Computed values

amorphous HfO2 with 6.7 × 10¹⁴ F atoms/cm², reaction Mo(CO)6 → Mo(CO)5* + CO, 1.19 nm² cell by HSE06-D3(BJ)//r²SCAN+rVV10 (remark: r2SCAN+rVV10 missed its lab check on barriers; one patch of a glass that a learned potential made; the slab has a lower form) → transition-state level, with the zero of energy at the separated reactants 0.47 eV
(0001)-oriented wurtzite ZnO with a hydroxyl-terminated surface carrying 5.6 bridged OH groups/nm², reaction O-H* + MoF6 → O-MoF5* + HF (with that O pulled off the surface in the product's settled form), 1.08 nm² cell by r²SCAN+rVV10 (remark: this method missed its lab check on barriers; the polar slab has an unscreened field; the saddle may be that of another motion) → transition-state level, with the zero of energy at the separated reactants -2.28 eV, largest step barrier relative to a minimum on the path 1.25 eV
bare tungsten(110), reaction [C2H5O]* + HfCl4 → Cl* + [C2H5O]HfCl3 at a full inhibitor layer of (3-aminopropyl)triethoxysilane (bound by APTES → SiC7H18NO2* + C2H5O*; 1.3 per nm²), 1.48 nm² cell by rev-vdW-DF2//r²SCAN+rVV10 (remark: not checked against measurements; the reference layer relaxed to a lower form) → transition-state level, with the zero of energy at the separated reactants 0.56 eV, transition-state energy relative to the adsorbed state 1.01 eV, reaction energy to the fully separated products, referenced to the separated reactants -0.39 eV
wurtzite-type CoO(0001) surface with a bridging OH coverage of 5.7 nm⁻² (model of the native oxide of Co), reaction HfCl4 → HfCl3* + Cl* at a full inhibitor layer of (dimethylamino)trimethylsilane (bound by SiMe3(NMe2) + H* → SiC3H9* + C2H7N; 2.8 per nm²), less one molecule per cell,, 1.40 nm² cell by r²SCAN+rVV10 (remark: not checked against measurements) → transition-state level, with the zero of energy at the separated reactants -3.12 eV, transition-state energy relative to the adsorbed state 0.18 eV, change in transition-state energy on inhibition, inhibited minus uninhibited, most favourable site on each surface -0.36 eV, ΔE_rxn (separated reactants → adsorbed products) -3.36 eV
bare copper(111), reaction RuO4 → RuO3* + O* at a full inhibitor layer of octylphosphonic acid (bound by OctPO3H2 → PC8H18O3* + ½ H2; 5.4 per nm²), 1.48 nm² cell by rev-vdW-DF2//r²SCAN+rVV10 (remark: not checked against measurements; a higher saddle may lie on the way; the inhibitors move aside, over an unknown barrier) → transition-state level, with the zero of energy at the separated reactants 2.04 eV, transition-state energy relative to the adsorbed state 2.36 eV, change in transition-state energy on inhibition, inhibited minus uninhibited, most favourable site on each surface 3.83 eV
Mo(110) with a (2×1) overlayer of 0.5 ML O in threefold hollow sites, reaction [C4H9S]* + Hf(NMe2)4 → NMe2* + [C4H9S]Hf(NMe2)3 (Hf(NMe2)4 = tetrakis(dimethylamido)hafnium) at a full inhibitor layer of butanethiol (bound by BuSH → C4H9S* + ½ H2; 5.0 per nm²), less one molecule per cell,, 1.82 nm² cell by r²SCAN+rVV10 (remark: not checked against measurements; a higher saddle may lie on the way; an inhibitor lifts off the surface, over an unknown barrier; from a constrained structure, not a true saddle; the reference layer relaxed to a lower form) → transition-state level, with the zero of energy at the separated reactants 2.40 eV, transition-state energy relative to the adsorbed state 3.12 eV
Ru(0001) with a (2×2) overlayer of 0.25 ML O in hcp hollow sites, reaction [C6H6N]* + MoCl5 → Cl* + [C6H6N]MoCl4* at a full inhibitor layer of aniline (bound by aniline → C6H6N* + ½ H2; 4.0 per nm²), 1.76 nm² cell by optB88-vdW//r²SCAN+rVV10 (remark: not checked against measurements; an unconfirmed saddle) → transition-state level, with the zero of energy at the separated reactants 0.68 eV
bare amorphous Al2O3 surface, reaction Ru(EtCp)2 → Ru(EtCp)* + EtCp* (Ru(EtCp)2 = bis(ethylcyclopentadienyl)ruthenium) at a full inhibitor layer of aniline (bound by aniline → C6H6N* + H*; 2.7 per nm²), less one molecule per cell,, 1.11 nm² cell by ωB97M-V//r²SCAN+rVV10 (remark: not checked against measurements; an unconfirmed saddle; one patch of a glass that a learned potential made) → transition-state level, with the zero of energy at the separated reactants 2.85 eV, change in transition-state energy on inhibition, inhibited minus uninhibited, most favourable site on each surface 2.16 eV
bare TiN(100) slab, reaction MoCl5 → MoCl4* + Cl* at a full inhibitor layer of pentanenitrile (bound by BuCN → C5H8N* + ½ H2; 2.8 per nm²), less one molecule per cell,, 1.78 nm² cell by r²SCAN+rVV10 (remark: not checked against measurements; an unconfirmed saddle; its electronic state is in doubt) → transition-state level, with the zero of energy at the separated reactants -5.17 eV, transition-state energy relative to the adsorbed state 0.45 eV, change in transition-state energy on inhibition, inhibited minus uninhibited, most favourable site on each surface 0.46 eV
hydroxylated h-La2O3(0001) with 10.0 OH nm⁻², reaction [C4H9S]* + MoO2Cl2 → Cl* + [C4H9S]MoO2Cl at a full inhibitor layer of butanethiol (bound by BuSH + OH* → C4H9S* + H2O; 5.8 per nm²), less one molecule per cell,, 1.20 nm² cell by rev-vdW-DF2//r²SCAN+rVV10 (remark: not checked against measurements; from a constrained structure, not a true saddle; other bonds change too; the products lie above the transition state; the slab has a lower form; the surface has many forms, and lower ones may exist) → transition-state level, with the zero of energy at the separated reactants -0.31 eV
disordered RuO2 on Ru(0001) with an OH density of 3.8 nm⁻² (ruthenium native-oxide model), reaction Ru(tmm)(CO)3 → Ru(tmm)(CO)2* + CO (Ru(tmm)(CO)3 = tricarbonyl(trimethylenemethane)ruthenium) at a full inhibitor layer of pyridine (bound by pyridine → pyridine*; 1.9 per nm²), 1.57 nm² cell by rev-vdW-DF2//r²SCAN+rVV10 (remark: not checked against measurements; from a constrained structure, not a true saddle; its electronic state is in doubt; one patch of a glass that a learned potential made; the reference layer relaxed to a lower form; the true top may be higher) → transition-state level, with the zero of energy at the separated reactants 0.78 eV, transition-state energy relative to the adsorbed state 1.69 eV, change in transition-state energy on inhibition, inhibited minus uninhibited, most favourable site on each surface 0.19 eV
Si(100)(2×1) saturated with one NH2/H pair per dimer (all NH2 on one side of the row), reaction [C4H9S]* + HfCl4 → Cl* + [C4H9S]HfCl3 at a full inhibitor layer of butanethiol (bound by BuSH + NH2* → C4H9S* + NH3; 3.4 per nm²), 1.18 nm² cell by r²SCAN+rVV10 (remark: not checked against measurements; an unconfirmed saddle) → transition-state level, with the zero of energy at the separated reactants 0.52 eV, transition-state energy relative to the adsorbed state 1.40 eV
amorphous Si3N4 with 4.3 NH2 and 4.3 NH per nm², reaction [C8H17O3P]H* + Ru(EtCp)2 → [C8H17O3P]Ru(EtCp)* + EtCpH (Ru(EtCp)2 = bis(ethylcyclopentadienyl)ruthenium) at a full inhibitor layer of octylphosphonic acid (bound by OctPO3H2 + NH2* → PC8H18O3* + NH3; 4.3 per nm²), less one molecule per cell,, 1.16 nm² cell by r²SCAN+rVV10 (remark: not checked against measurements; from a constrained structure, not a true saddle; its edge-sharing tetrahedra may be unusually reactive; one patch of a glass that a learned potential made; the reference layer relaxed to a lower form; the slab has a lower form) → transition-state level, with the zero of energy at the separated reactants 1.25 eV, transition-state energy relative to the adsorbed state 1.85 eV
Ge(100)-(2×1), with one H on each dimer atom, reaction Ge-H* + RuO4 → Ge-(RuO4·H)*, 1.28 nm² cell by HSE06-D3(BJ)//r²SCAN+rVV10 (remark: r2SCAN+rVV10 missed its lab check on barriers; a lower path may exist; the path was followed in a higher electronic state) → transition-state level, with the zero of energy at the separated reactants -0.45 eV
amorphous MoO3 with 4.1 OH per nm² (a model of molybdenum's native oxide), carrying the product of O-H* + Mo(NMe2)4 → O-Mo(NMe2)3* + HNMe2, reaction Mo(NMe2)3* + H2 → MoH(NMe2)2* + HNMe2, 1.46 nm² cell by HSE06-D3(BJ)//r²SCAN+rVV10 (remark: not checked against measurements; a spin crossing wasn't calculated; its electronic state is in doubt; one patch of a glass that a learned potential made; the precursor's own reaction is doubtful) → transition-state level, with the zero of energy at the separated reactants 0.72 eV
a-SiO2 with a surface OH coverage of 4.1 per nm², reaction O-H* + CCTBA → O-Co2(CO)6(C6H10·H)* (CCTBA = dicobalt hexacarbonyl tert-butylacetylene) at a full inhibitor layer of (dimethylamino)trimethylsilane (bound by SiMe3(NMe2) + H* → SiC3H9* + C2H7N; 2.8 per nm²), 1.45 nm² cell by r²SCAN+rVV10 (remark: not checked against measurements; a structure isn't fully relaxed; from a constrained structure, not a true saddle; one patch of a glass that a learned potential made; other bonds change too; the slab has a lower form) → transition-state level, with the zero of energy at the separated reactants 3.63 eV, transition-state energy relative to the adsorbed state 4.26 eV, change in transition-state energy on inhibition, inhibited minus uninhibited, most favourable site on each surface 3.28 eV